Calculated properties

crystal, space group, case, method, result
triclinic ordered Hf0.25Zr0.75Se2, P1, -, PBEsol, hole mass (harmonic mean over directions) 0.261 m_e; energy of mixing from ZrSe2 and HfSe2 in the Pca21 structure -0.058 meV/atom
ilmenite-type zinc metasilicate, R-3, "B_{Si} center, 1/8 substitution", DD-RSH-CAM, computed widest gap near the Fermi level 4.871 eV; computed gap between filled and empty levels 0.000 eV; net spin moment of the cell 1 μB; largest spin moment on one atom 0.284 μB
famatinite-type In0.25Ga0.75N(100) slab, -, 11.6 Å thick film, LDA, ionization potential 4.58 eV
tetragonal ordered Cs0.25Rb0.25K0.5CaSb, I4mm, -, HSEsol, mean electron effective mass 0.23 electron masses